First-principles data

We ran r²SCAN on Pt2Sn3Te3 in R-3 and found that its upper d-band edge (occupied states) is -2.42 eV.